{"compound": "Nb2FeGa3", "space_group": "P63/mmc", "system": "(10-10) surface, 4.4 Å film", "method": "HISS", "remark": "doubtful: it includes the strain energy of another functional's geometry", "surface energy [J/m2]": 1.87}
{"compound": "Au-Cu-In-Sn compound Au₂Cu₃InSn₆", "space_group": "R3̄, No. 148", "system": "neutral vacant copper site (next to 1 Au, 1 In and 6 Sn), 24-atom cell", "method": "r2SCAN+SOC", "density of states within about 0.4 eV of the Fermi level [states/eV per atom]": 0.378}